According to HSE06 (relaxed in HSE06), an O-O dimer formed by self-trapped holes (peroxide, defect charge +2) in a-InGaZnO₄ at a reduced mass density of 4.75 g/cm³ (on atoms within a few Å of an O site at the top of the valence band, originally bonded to Zn at 1.85 Å, Zn at 1.91 Å, In at 2.08 Å) (remark: a learned potential made the glass; not checked against measurements, and a related check on crystals missed; one site in one model; includes a lasting rearrangement of the glass) has an effective electron–electron correlation energy U of -0.23 eV.
According to transition-state theory on HSE06-D3(BJ)//r²SCAN+rVV10 with a CCSD(T) cluster correction, the reaction O-SiH3* + NH2 → O-SiH2* + NH3 (hydrogen abstraction by a radical; following O-H* + SiH3(NiPr2) → O-SiH3* + HNiPr2; the grafted Si is bonded to one O of the surface) on OH-terminated α-cristobalite SiO₂(101) with 4.9 OH nm⁻² as single silanols (1.63 nm² cell) (remark: not checked against measurements; depends by tenths of an eV on whether the radical is hydrogen-bonded; depends on whether the radical takes a hydrogen bond) has a base-10 logarithm of the forward reaction rate constant (s⁻¹) from the adsorbed complex at 300 °C of 7.6 and a base-10 logarithm of the forward reaction rate constant (s⁻¹) from the adsorbed complex at 400 °C of 8.1.
At the ωB97M-V//ωB97X-D3(BJ) level, gaseous Ga(NMe3) (name: (trimethylamine)gallium) shows a weight of Ga-centered 4p orbitals in the vertical-ionization hole orbital of 93 %, a vacated-MO fraction outside the free atoms' occupied AO shells (vertical ionization) of 6 % and an RMS radius of the vertically ionized orbital of 2.1 Å.
According to B2GP-PLYP-D3(BJ)//ωB97X-D3(BJ), gaseous AsH2(OH) (name: hydroxyarsine) (remark: not checked against measurements) has a vertical ionization potential of 10.42 eV and an ionization energy (adiabatic) of 9.37 eV.
At the LAK on r²SCAN geometries level, the F-43m phase of GaAs with C-for-Ga substitution at 6.25% of the Ga positions (doping level 1.4×10²¹ cm⁻³) (periodic array of neutral dopants, at the undoped r2SCAN lattice, no spin-orbit coupling) (remark: not checked against measurements; its carriers are neither clearly free nor bound) shows a VBM shift upon doping, with host-core alignment of -0.051 eV, a Bloch character retained by the valence band edge of 93 %, an atom-projected weight of C at the valence band edge EV of 1.2 % and a valence-band-edge spin splitting ΔEv (minority − majority) of 0.012 eV.
At the B2GP-PLYP-D3(BJ)//ωB97X-D3(BJ) level, gaseous SiF⁻ (triplet, anion of: fluorosilylidyne radical) (remark: the singlet is spin-contaminated, so the true gap is probably about twice this) shows an Eel(S = 0) − Eel(S = 1) of 0.21 eV.
At the DFT (PBEsol) level, perovskite SrTiO3 with 1 La for Sr and 1 Na for Sr in 8 formula units (lowest arrangement found, stress-free, space group C2) (remark: not checked against measurements) shows a calculated Eg of 2.1 eV.
At the r²SCAN+rVV10//rev-vdW-DF2 level, *Ni(CH₂CHCH₂)₂ + *O → *Ni(CH₂CHCH₂)(CH₂CHCH) + *OH on Ni(111) (remark: this method puts whole depositions too far uphill) shows a reaction energy at infinite separation of the adsorbed species of -0.49 eV.
According to r²SCAN+rVV10, bare m-HfO₂(1̄11) with adsorbed CF₂ (coverage 0.76 per nm², intact) (remark: at best metastable, as a reacted form is lower in r2SCAN+rVV10) has a total Bader charge summed over the adsorbate atoms, net of nuclear charge of -0.02 e and an adsorption-induced vacuum level shift of 0.65 eV.
At the r²SCAN+rVV10 level, 4H-SiC(0001), with one H on each top Si atom, after adsorbing 4.1 HCl per nm² (0.98 nm² cell) (remark: a rebuilt layer, which a real surface needn't reach; on the hexagonally stacked one of this polytype's two terraces) shows an initial mean Bader charge on lifted surface Si with 2 bonds to added Cl of 2.87 e, a mean Bader charge after the modification, lifted surface Si bonded to 2 Cl of the added atoms of 2.93 e, a mean intact Si–C back-bond length prior to modification for a raised surface Si atom that binds 2 added Cl of 1.879 Å and a mean intact Si–C back-bond length after modification for a raised surface Si atom bound to 2 added Cl of 1.851 Å.
According to HSE06 ΔSCF on r²SCAN+rVV10 geometries, a C atom (in C3H7Cl2Si; bonded to 2 H and 2 C) of the adsorbed product of the step N-H* + Si(nPr)Cl3 → N-Si(nPr)Cl2* + HCl on β-Si₃N₄(0001) termination carrying 6.0 NH₂ + 6.0 NH per nm² (coverage 0.67 per nm²) (remark: its lab check passed, but had no case like this; the product may have lower forms) has a C 1s BE (vs. E_vac of the adsorbate-free surface, one-point calibration to experiment) of 289.12 eV.
At the r2SCAN meta-GGA level, wurtzite AlN with Li on 4.17% of the cation sites and V on 4.17% of the cation sites (stress-free, one quasi-random Al44Li2V2N48 cell) (remark: the same calculation in HSE06 missed its lab check) shows a calculated Eg (counting any defect levels) of 1.2 eV.